According to r2SCAN+rVV10 and r2SCAN, NaMgSb (space group #129) has a centre of the most intense infrared absorption band of 204 cm⁻¹, an integrated molar absorption coefficient of the strongest IR band of 351 km/mol, an infrared intensity sum of 658 km/mol and a largest ωLO among the polar modes of 288 cm⁻¹.

At the r2SCAN+rVV10 and r2SCAN level, RbNdS₂ (space group #166) shows a centre of the most intense infrared absorption band of 169 cm⁻¹, an integrated molar absorption coefficient of the strongest IR band of 1217 km/mol, an infrared intensity sum of 1501 km/mol and a largest ωLO among the polar modes of 287 cm⁻¹.

At the r2SCAN and HSE06 level, Mg2In3CrS8 (space group R-3m) shows a centre of the most intense infrared absorption band of 331 cm⁻¹, an integrated molar absorption coefficient of the strongest IR band of 1506 km/mol, an infrared intensity sum of 5697 km/mol and a largest ωLO among the polar modes of 396 cm⁻¹.

According to r2SCAN, Na₂PdH₄ (space group #139) has a centre of the most intense infrared absorption band of 1604 cm⁻¹, an integrated molar absorption coefficient of the strongest IR band of 2950 km/mol, an infrared intensity sum of 3601 km/mol and a largest ωLO among the polar modes of 1679 cm⁻¹.

At the r2SCAN+U and HSE06 level, Mg₃Fe₂O₇ (space group #36) shows a centre of the most intense infrared absorption band of 433 cm⁻¹, an integrated molar absorption coefficient of the strongest IR band of 1200 km/mol, an infrared intensity sum of 12668 km/mol and a largest ωLO among the polar modes of 739 cm⁻¹.

At the r2SCAN level, Pb₂NbO₂(SeO₃)₂Cl (space group #4) shows a centre of the most intense infrared absorption band of 561 cm⁻¹, an integrated molar absorption coefficient of the strongest IR band of 1716 km/mol, an infrared intensity sum of 12737 km/mol and a largest ωLO among the polar modes of 922 cm⁻¹.

At the r2SCAN level, InGaF₆ (space group #163) shows a centre of the most intense infrared absorption band of 525 cm⁻¹, an integrated molar absorption coefficient of the strongest IR band of 463 km/mol, an infrared intensity sum of 1993 km/mol and a largest ωLO among the polar modes of 628 cm⁻¹.

According to r2SCAN, CaAl₁₂O₁₉ (space group #186) has a centre of the most intense infrared absorption band of 629 cm⁻¹, an integrated molar absorption coefficient of the strongest IR band of 3353 km/mol, an infrared intensity sum of 25101 km/mol and a largest ωLO among the polar modes of 923 cm⁻¹.

According to r2SCAN, alpha-Li₃Sb has a centre of the most intense infrared absorption band of 216 cm⁻¹, an integrated molar absorption coefficient of the strongest IR band of 584 km/mol, an infrared intensity sum of 1163 km/mol and a largest ωLO among the polar modes of 410 cm⁻¹.

According to r2SCAN, Sr(OH)Cl (space group P63mc) has a centre of the most intense infrared absorption band of 617 cm⁻¹, an integrated molar absorption coefficient of the strongest IR band of 402 km/mol, an infrared intensity sum of 1081 km/mol and a largest ωLO among the polar modes of 3768 cm⁻¹.

At the r2SCAN+rVV10 and r2SCAN level, CsYCdSe₃ (space group #63) shows a centre of the most intense infrared absorption band of 142 cm⁻¹, an integrated molar absorption coefficient of the strongest IR band of 435 km/mol, an infrared intensity sum of 1115 km/mol and a largest ωLO among the polar modes of 226 cm⁻¹.

According to r2SCAN, Ba₃(BO₃)(PO₄) (space group #186) has a centre of the most intense infrared absorption band of 1196 cm⁻¹, an integrated molar absorption coefficient of the strongest IR band of 2831 km/mol, an infrared intensity sum of 7963 km/mol and a largest ωLO among the polar modes of 1256 cm⁻¹.